When V2O3F (space group Amm2) is calculated with PBE+U, the enthalpy of formation is -2.7 eV per atom.